DFT results

1. Zr2CN [R-3m, #166]: GGA-PBE density of states within about 0.2 eV of the Fermi energy 0.252 states/eV per atom, Fermi velocity averaged over the Fermi surface 8.162 10⁵ m/s
2. PbGe2C [R3m, #160]: AM05 density of states within about 0.2 eV of the Fermi energy 0.115 states/eV per atom